Computed values

Compound, Space group, System, Theory, Electron effective mass [m0]
Cd3Be2STe4, Cm, +4.5% shear strain between [010] and [100], DFT-PBEsol, 0.14